Calculated properties

TiHfCr (No. 74) / HSEsol / volume per atom: 16.1 Å³/atom
Mo2Ta2S5Te3 (No. 156) / DFT-HSE06 (remark: doubtful) / magnetic moment: 0.14 μB per atom
Cr4Fe2AlGa (No. 59), -1% biaxial strain in the (010) plane / DFT-r2SCAN / volume per atom: 11.2 Å³/atom
InB3N2As2 (No. 25) / r2SCAN+D3(BJ) / calculated VBM–CBM gap: 0.30 eV